Simulation summary

1. V2RuGe in P21/m: DFT-r2SCAN L* 81, CIELAB red-green coordinate a* 0.00, color parameter b* 0.00, CIELAB chroma 0.00
2. CoPtTaV in #47: DFT-r2SCAN first-neighbor distance r(Ta–Co) 2.69 Å, first-neighbor distance r(V–Pt) 2.69 Å